Formula	System	Theory	Remark	Solute segregation energy, referenced to a substitutional site in bulk Ru (negative values favour segregation) [eV]
Zn at the (11-22)[1-100] symmetric tilt grain boundary in hcp Ru	substituting for Ru 2.3 Å from the boundary plane, one solute atom per 0.95 nm²	r²SCAN	this method missed its lab check	-0.16